Simulation summary

With GGA-PBEsol, we obtain for ordered Hg0.5Zn0.5Se0.25Te0.75 (space group P-4m2) a computed band gap of 0.00 eV.
Calculations on Ca6AlSnO2 (space group Fm-3m) (-1.5% biaxial strain in the (001) plane) with vdW-DF yield a computed band gap of 0.00 eV.
With GGA-PBEsol, we obtain for CrRh3 (space group Pm-3m) a density of states within about 0.2 eV of the Fermi level of 0.908 states/eV per atom, a mean Fermi velocity of 4.959 10⁵ m/s, a spin polarisation near the Fermi level of 39.12 %, a largest spin moment on one atom of 1.673 μB, a magnetocrystalline anisotropy (positive for an easy axis) of 0.000 meV/atom and a magnetocrystalline anisotropy per volume (positive for an easy axis) of 0.000 MJ/m³.
Calculations on InAlWO6 (space group P-31c) (+1.2% biaxial strain in the (11-20) plane) with GGA-PBEsol yield an energy relative to the unstrained cell of 2.583 meV/atom and a mean in-plane stress, positive in tension of 3.397 GPa.
With GGA-PBEsol, we obtain for La5Ag4Sn (space group P4/mmm) (+2.25% shear strain between [110] and [001]) a density of states within about 0.2 eV of the Fermi level of 1.045 states/eV per atom, an energy relative to the unstrained cell of 0.972 meV/atom and a shear stress of 0.526 GPa.
Calculations on Na4AuH3 (space group Fmmm) with SevenNet-0 (machine-learned potential) yield a lowest optical phonon at the zone centre (negative if imaginary) of -262.9 cm⁻¹.
With r²SCAN, we obtain for BaGe2Te3 (space group P-3m1) (on the lattice of BaSn2Te3) (remark: doubtful) a hole mass (harmonic mean over directions) of 0.598 m_e.
Calculations on YLuCl2Br4 (space group C2) with rev-vdW-DF2 yield a volume of 32.5 Å³/atom.
With GGA-PBEsol, we obtain for Mn3Ga5 (space group Pmmm) a formation energy of -0.06 eV/atom.
With GGA-PBEsol, we obtain for Pt2NiCo3 (space group C2/m) a bulk modulus of 248 GPa.
Calculations on a sheet of Ge2SeTe with DFT-LDA yield an electron effective mass of 0.09 m_e.
With GGA-PBEsol, we obtain for Ba2CuP2 (space group Cmc21) (+1.5% shear strain between [100] and [001]) a density of states within about 0.2 eV of the Fermi level of 0.618 states/eV per atom, an energy relative to the unstrained cell of 0.343 meV/atom and a shear stress of 0.255 GPa.